We ran B2GP-PLYP-D3(BJ)//ωB97X-D3(BJ) on the gas-phase ion-pair formation e⁻ + P(tBu)Cl2 → PCl2⁻ + tBu⁺ + e⁻ (remark: not checked against measurements) and found that its thermochemical threshold energy at 0 K is 7.91 eV.

We ran rev-vdW-DF2 on F transfer from adsorbed SiCl2F to the Mo/Si-terminated tetragonal MoSi2(110) surface to give SiCl2* and F* (remark: this method missed its lab check; no saddle was found on the path) and found that its energy of the proposed path's top above the adsorbed reactant is 0.76 eV.

When Si-terminated NbSi2(10-12) with an adlayer of SiH3 (1.53 nm² surface supercell) is calculated with rev-vdW-DF2 (remark: not checked against measurements; at best metastable in rev-vdW-DF2; lies above a mixture of thinner and denser layers in rev-vdW-DF2), the mean formation energy per adsorbate (9.1 per nm², against SiH4(g) and H2(g)) is -0.19 eV.

When a C atom (in C4H10AlO4; bonded to 3 H and C; one of 2 alike) of the adsorbed product of the step O-AlMe(OiPr)* + O3 → O-Al(OiPr)(OOOMe)* (earlier: AlMe2(OiPr) monomer binds at O-H and loses Me as CH4) on α-cristobalite SiO2(101) with 4.9 single silanols per nm² (coverage 0.61 per nm²) is calculated with r2SCAN on r2SCAN+rVV10 geometries (remark: the product may have lower forms), the Bader charge of C (ground state) is 0.07 e, the Bader charge of C (with the core hole, counting its charge) is -1.10 e, the adsorbate's gain of Bader electrons with the core hole (which overstates the charge transfer) is 0.06 and the range of the initial-state C 1s shifts over the like atoms (highest less lowest) is 0.06 eV.